Simulation summary

* Li3Cu3Zn2Al6SeS13 (P1), phosphorus incorporated on the sulfur sublattice (P_S): r²SCAN, against HSE06's band edges dopant acceptor level above the valence-band top 0.40 eV, defect's deepest level, from the nearer band edge 0.40 eV
* MgB2C2 (Pbcn): DFT-r2SCAN density 2.46 g/cm³, energy above competing phases 23 meV/atom, cohesive energy 6.06 eV/atom